binary-encounter-Bethe (BEB) theory on G0W0 levels//ωB97X-D3(BJ) predicts that gaseous SeF2 (name: selenium difluoride) (remark: not checked against measurements) has a Maxwell-averaged electron ionisation rate coefficient ⟨σv⟩ at T$_e$ = 2 eV of 1.2e-16 m³/s, a Maxwell-averaged electron ionisation rate coefficient ⟨σv⟩ at T$_e$ = 3 eV of 9.5e-16 m³/s, a Maxwell-averaged electron ionisation rate coefficient ⟨σv⟩ at T$_e$ = 5 eV of 6.2e-15 m³/s and a Maxwell-averaged electron ionisation rate coefficient ⟨σv⟩ at T$_e$ = 10 eV of 3.5e-14 m³/s.
hybrid DFT (HSE06) predicts that substitutional Sn on the Si site near the Si(001) surface covered with Si$_4$O$_5$N$_2$ (1.2 Å into the amorphous Si4O5N2 from interface 2, at a site bonded to 1 N + 3 O, Fermi level at the VBM of Si, against grey Sn and Si) (remark: one site in one model; includes a wider rearrangement of the stack; a hybrid's energy for a metal is a doubtful reference; not checked against measurements) has a defect formation energy E$_f$ for q = 0 of 3.44 eV and a defect formation energy E$_f$ for q = -2 of 7.21 eV.
r²SCAN+rVV10 gives the etch step *TiBr + *Br → TiBr2(g) (the Ti is an adatom, and takes Br from the terrace) on Ti(0001) with 0.8×10¹⁴ Br/cm² on its terrace (lateral cell area of 1.19 nm²) (remark: not checked against measurements; other bonds change too; r2SCAN+rVV10's magnetism here may be an artefact) a ΔE$_{rxn}$ before desorption of the products of 0.00 eV.
DFT (r2SCAN) gives an osmium-on-aluminum substitution in wurtzite AlN (net spin moment: 1 μB for charge +2, 0 μB for charge +1) (remark: such values missed their lab check) a relaxation energy in charge state +2, from the equilibrium geometry of charge state +1 of 0.61 eV, a HR factor, q = +2, starting at the q = +1 geometry of 12, an effective phonon frequency ħΩ for charge state +2 in the +2/+1 configuration coordinate diagram of 40 meV, a relaxation energy in charge state +1, from the equilibrium geometry of charge state +2 of 0.64 eV, a HR factor, q = +1, starting at the q = +2 geometry of 12 and an effective phonon frequency ħΩ for charge state +1 in the +2/+1 configuration coordinate diagram of 41 meV.
ωB97M-V/SMD//B3LYP-D4 predicts that the Ge–Ge bond-breaking reaction between water and GeH(GeH$_3$)$_2$-GeH$_3$ (a cluster representing germanium) under aqueous conditions with H$_3$PO$_4$ as the assisting species (3 more waters included explicitly, 1 mol dm⁻³ etchant, proceeds directly with no adduct) (remark: this method missed its lab check) has a ΔG of the reactant complex vs. separated reactants (25 °C) of 22.7 kJ/mol, a Gibbs free energy of the intermediate (bond cleaved, new group on the central atom) relative to the separated reactants at 25 °C of 167.7 kJ/mol and a relative Gibbs energy of the post-reaction complex (25 °C, separated reactants as zero) of 45.9 kJ/mol.
r²SCAN+rVV10 gives the band of the symmetric C-H stretch of CH3 bonded to Al (one mode per cell) at the reacting site after the step AlMe2(OiPr) → AlMe(OiPr)* + Me* on pristine Ru(0001) slab (lateral cell size 1.0 nm²) (remark: such values missed their lab check in r2SCAN+rVV10; the product may have lower forms) a harmonic wavenumber of 2996 cm-1, an anharmonic wavenumber estimated from a Morse potential of 2866 cm-1 and a harmonic frequency with H replaced by D of 2149 cm-1.
r²SCAN+rVV10 predicts that polar orthorhombic (Pca21) HfO$_2$ with Tm on 12.5% of the cation sites and compensating vacancies on 3.12% of the O sites (zero external stress, single Hf$_{28}$Tm$_4$O$_{62}$ SQS cell, concerted ferroelectric switching via tetragonal geometry) (remark: 4f levels left out) has a V$_{TS}$ per cation of 33.57 Å3 and a theoretical E$_g$ (at the transition state) of 4.5 eV.
rev-vdW-DF2 gives N$_2$ on CH$_2$CHCH$_2$-precovered Mo(110) (2.7 CH$_2$CHCH$_2$/nm²) (simulation cell of 1.12 nm² in the surface plane) (remark: this method missed its lab check on clean surfaces) an adsorbate binding energy (negative = attractive) of -1.67 eV and a change in adsorption energy relative to the clean surface (positive = weaker binding) of -0.07 eV.
harmonic transition-state theory on optB88-vdW//rev-vdW-DF2 predicts that cleavage of hydrogen from surface-bound CH$_2$CH(CH$_2$)NH, with CH$_2$CH(CH$_2$)N and H both staying adsorbed, on NiAl(100) terminated by aluminum (remark: the same calculation in rev-vdW-DF2 missed its lab check on barriers) has a log₁₀ of the forward rate constant k$_f$ (s⁻¹) at 200 °C of -2.7, a log₁₀ of the forward rate constant k$_f$ (s⁻¹) at 300 °C of 0.1, a log₁₀ of the forward rate constant k$_f$ (s⁻¹) at 400 °C of 2.2 and a log10 of the site-normalized backward rate constant in s⁻¹ at unit coverages, 300 °C of 0.3.
LAK on r²SCAN geometries gives an O atom (bonded to 1 In and 3 Zn; 2.72 Å from the defect) at interstitial H (charge -1; as H on metal; nearest metals Zn at 1.6 Å, In at 1.9 Å, Zn at 2.2 Å, Zn at 3.1 Å and In at 3.2 Å) in In-Zn-O in the amorphous phase (In:Zn at. ratio 1:5) (remark: such values missed their lab check; a learned potential made the glass; usually not the lowest form at this charge; includes a lasting rearrangement of the glass) a ¹⁷O quadrupole coupling C_Q (eQV_zz/h) of 1.56 MHz.
r²SCAN molecular dynamics gives one impact of a neutral 15 eV Ar atom on initially bare W(110), after adding 14.2 O per nm² (incident along the normal, on a line that passes 1.43 Å from O 1.2 Å above the top and 1.75 Å from O 1.2 Å above the top, slab at 0 K, depths below the host's highest atom, negative above it) (remark: one trajectory, not a mean) a ΔE$_{pot}$ at 64.6 fs of 7.59 eV, a ΔE$_{pot}$ at 77.4 fs of 6.35 eV, a ΔE$_{pot}$ at 89.4 fs of 5.73 eV, a ΔE$_{pot}$ at 101.3 fs of 4.40 eV, a ΔE$_{pot}$ at 113.1 fs of 5.40 eV and a ΔE$_{pot}$ at 154.2 fs of 3.98 eV.
DFT (r2SCAN) predicts that a calcium–tantalum defect pair (Ca$_{Hf}$–Ta$_{Hf}$) in baddeleyite-type HfO$_2$ (minimum-energy configuration at every charge state) (remark: not checked against measurements) has a (2-/-) level relative to the valence band maximum of 4.29 eV, a rate of change with pressure of E$_T$ − E$_V$ for the (-1/-2) level of 21 meV/GPa and a pressure coefficient of the depth of the (-1/-2) charge transition level below the conduction band edge of -15 meV/GPa.
rev-vdW-DF2 gives the reaction Rh(acac)(CO)2* → Rh(acac)(CO)* + CO* on Rh(211) precovered with 5.6 Al per nm² (1.78 nm² cell, acac: acetylacetonate) (remark: this method missed its lab check on clean surfaces' barriers; the clean surface's value is doubtful; it binds differently on the clean surface) an E$_{TS}$(covered) − E$_{TS}$(clean), both relative to the gas phase of -1.31 eV.
hybrid DFT (HSE06) predicts that Al on Zr's site next to Sc on Hf's site in HfZrO4 in Pc (polar orthorhombic phase, Hf and Zr in alternate (001) planes, charge -1, spin 1/2, about C1 symmetry, nucleus: O with 2 Zr at 2.01 to 2.26 Å and 1 Hf at 2.13 Å, 2.63 Å from the atom with the most spin) (remark: this charge is never the stable one) has a local p-channel spin population (PAW-sphere projection) of 0.052 electrons.
DD-r²SCAN predicts that F on O's site next to Hf on Al's site in alpha-Al2O3 in R-3c (in its lowest form at each charge) (remark: not checked against measurements) has an Ω$_{rel}$ for q = -1 with E$_F$ at the valence-band maximum of 14.9 Å3 and a charge-state -1 relaxation volume, Fermi level pinned to the conduction band edge of 6.8 Å3.
RPBE//r²SCAN+rVV10 gives the etch step (*N)2(*NH)Si(OH) + HF(g) + NH3(g) → (*N)2(*NH)SiF + H2O(g) + NH3(g) (HF replacing OH, with NH3 as the proton's relay) on β-Si3N4(0001) with 6.0 OH and 6.0 NH per nm² (1.50 nm² cell) (remark: r2SCAN+rVV10 missed its lab check on barriers; a higher saddle may lie on the way; a lower path may exist; the saddle covers only a later part of the step; the surface is metastable, as it has a lower form) an E(TS) − E(separated reactants) of 0.74 eV.
r²SCAN on HSE06 geometries predicts that Fe on Ga's site next to interstitial Be in wurtzite GaN in P63mc (charge +1, spin 2, about Cs symmetry, nucleus: N with 1 Be at 1.65 Å, 3 Ga at 1.98 to 2.03 Å and 1 Fe at 2.19 Å, 2.19 Å from the atom with the most spin, mean of 2 alike) (remark: the sign means little, as η is near 1) has a ¹⁴N quadrupole coupling constant e²qQ/h of -0.79 MHz.
optB88-vdW//rev-vdW-DF2 gives the reaction Ir(EtCp)(cod)* → Ir(cyclo[C(CHCH3)CHCHCHCH])(cod)* + H* on Ir(211) (cod: 1,5-cyclooctadiene) (remark: this method puts whole depositions too far uphill; an adsorbate's ring lies on the surface, and has nearly left its metal) a reaction energy with each species adsorbed separately of -1.12 eV.
RPBE//rev-vdW-DF2 predicts that the surface reaction Ti(CH$_3$)Cl$_3$(ad) → Ti(CH$_3$)Cl$_2$(ad) + Cl(ad) on the Si termination of C54-TiSi$_2$(111) in the presence of 5.9 preadsorbed I atoms per nm² (simulation cell of 1.36 nm² in the surface plane) (remark: an adsorbed state may be short-lived; the layer has a lower arrangement that the search missed; the reactant is unbound in this method, so this means little) has an intrinsic activation energy of the surface step, from the adsorbed reactant of 0.64 eV.
rev-vdW-DF2//r²SCAN+rVV10 predicts that the reaction Ga* + F* + SiBr4(g) → GaBr* + SiFBr3(g) at a top Ga atom (originally bonded to 6 F) on GaF$_3$(01-12) (6-fold coordinated site) (lateral cell area of 2.01 nm²) (remark: not checked against measurements) has a ligand uptake energy (negative = exothermic) of -0.84 eV.
PBEsol ΔSCF on r²SCAN+rVV10 geometries gives an F atom (bonded to Si; one of 2 alike) of intact adsorbed SiF2 on Si(100)-(2×1), with one OH and one H on each dimer, and every OH on the same side of the row (coverage 0.85 per nm²) (remark: not checked against measurements; the surface is metastable, as it has a lower form; at best metastable, as a reacted form is lower) an E$_B$(F 1s) − E$_B$(F 1s, F bonded to Si in SiF$_2$ gas) of -3.44 eV.
ωB97M-V//ωB97X-D3(BJ) gives the product complex of the gas-phase protolysis Ir(cod)Cp + N2H4 → Ir(NH2NH)(cod) + CpH (singlet; cod: 1,5-cyclooctadiene) (remark: not checked against measurements) an enthalpy change from the free reactants at 298 K of 81.7 kJ/mol.
BEEF-vdW on rev-vdW-DF2 geometries gives an ordered monolayer of the carboxylic acid C12H24O2 (R-COOH → RCOO* + ½ H2, R = undecyl) on pristine (111) facet of Al (molecular coverage 3.63 nm⁻², 1 per periodic cell) (remark: not checked against measurements) a surface work function prior to functionalisation of 4.28 eV.
optB88-vdW on rev-vdW-DF2 geometries predicts that an ordered monolayer of the carboxylic acid C12H22O2 (R-COOH → RCOO* + ½ H2, R = undec-10-enyl) on pristine (111) facet of Pt (remark: this kind of calculation missed its lab check) has a grafting density giving the lowest per-molecule energy (of 3.75, 4.28 and 5) of 4.28 molecules/nm².
harmonic transition-state theory on rev-vdW-DF2 gives the reaction SiH3N(CH3)2* → N(CH3)2* + SiH3* on Si-terminated IrSi(011) (axes b < a < c) precovered with 19.1 Ir per nm² (simulation cell of 1.57 nm² in the surface plane) (remark: this method missed its lab check on clean surfaces' barriers; it may split as it lands; only an estimate, as no saddle converged; may be too fast, as any rise to the separated fragments isn't counted; a reactant or product has no intact minimum; further bonds break past the saddle) a log₁₀ of the forward rate constant k$_f$ (s⁻¹) at 200 °C of 11.9, a log₁₀ of the forward rate constant k$_f$ (s⁻¹) at 300 °C of 12.0 and a log₁₀ of the forward rate constant k$_f$ (s⁻¹) at 400 °C of 12.0.
optB86b-vdW on r²SCAN geometries predicts that indium diffusing by the vacancy mechanism in Nb$_2$N in P-31m (substituting for Nb, as a complex with a vacant Nb site) (remark: not checked against measurements; activation energies built on it missed their lab check) has an activation energy for migration within the (001) plane of 3.29 eV, an upper bound on the migration barrier for three-dimensional diffusion of 3.68 eV and a highest transition-state energy among the impurity hops, referenced to the ground-state impurity–vacancy complex of 0.88 eV.
r²SCAN+rVV10//rev-vdW-DF2 predicts that the Me-amd + O → CH$_3$NC(CH$_3$)NCH$_2$ + OH reaction on Co(0001), with all species adsorbed (Me-amd: N,N'-dimethylacetamidinate) (remark: the same calculation in rev-vdW-DF2 missed its lab check) has an E$_{TS}$ − E$_{IS}$, with the reactants adsorbed separately as the initial state of 1.23 eV.
CCSD(T)//ωB97X-D3(BJ) predicts that the gas-phase dissociative electron attachment e⁻ + LaCl2(OtBu) → LaCl2⁻ + OtBu (remark: not checked against measurements) has a thermochemical threshold E$_{th}$(0 K) of 3.77 eV.
scalar-relativistic Hartree-Fock predicts that a single gas-phase pair of neutral Lu and Pb atoms (lowest state found, referenced to the free atoms) (remark: not checked against measurements; lacks spin-orbit coupling, which matters here) has an energy relative to the separated atoms at R = 1.2 Å of 143.3 eV, an energy relative to the separated atoms at R = 1.3 Å of 96.66 eV, an energy relative to the separated atoms at R = 1.4 Å of 65.82 eV, an energy relative to the separated atoms at R = 1.5 Å of 45.12 eV, an energy relative to the separated atoms at R = 1.6 Å of 31.08 eV and an energy relative to the separated atoms at R = 1.8 Å of 14.87 eV.
HSE06+D3(BJ)//r²SCAN+rVV10 gives a supported Nb_6 cluster on a single layer of WSe$_2$ (lowest-energy isomer identified, without surface reaction) (remark: the same calculation in r2SCAN+rVV10 missed its lab check; the intact adatom is only metastable) a −E$_{form}$ per atom of the adsorbed cluster, relative to isolated adatoms (positive = stable) of 2.40 eV.
hybrid DFT (HSE06) gives a nitrogen–phosphorus defect pair (N$_{O}$–P$_{Si}$) in zircon-type HfSiO$_4$ (minimum-energy configuration at every charge state) (remark: not checked against measurements) a hydrostatic strain-induced shift in formation energy for charge state q = 0 at ΔV/V = -1.5% of -14 meV, a hydrostatic strain-induced shift in formation energy for charge state q = 0 at ΔV/V = +1.5% of 11 meV, a formation energy at -2% (001) biaxial strain relative to the unstrained crystal, q = 0 of 28 meV, a formation energy at +2% (001) biaxial strain relative to the unstrained crystal, q = 0 of -54 meV, a formation energy at -1% strain under [100] uniaxial stress relative to the unstrained crystal, charge state 0, energetically most favourable orientation of 6 meV and a formation energy at +1% strain under [100] uniaxial stress relative to the unstrained crystal, charge state 0, energetically most favourable orientation of -14 meV.
r²SCAN on r²SCAN+rVV10 geometries predicts that an O atom (in ClH2NOV; bonded to V; accepting 2 H bonds from O) of the adsorbed product of the step O-VOCl2* + NH3 → O-VOCl(NH2)* + HCl (earlier: VOCl3 binds at O-H and loses Cl as HCl) on α-cristobalite SiO$_2$ (101) with silanol number α$_{OH}$ = 4.9 nm⁻² (single silanols) (θ = 0.61 nm⁻²) (remark: the product may have lower forms) has a Bader effective charge of oxygen in the ground state of -0.84 e, a Bader charge of O with the core hole (hole charge included) of -0.53 e and a core-hole-induced increase in the adsorbate's Bader electron count (overestimates CT) of 0.26.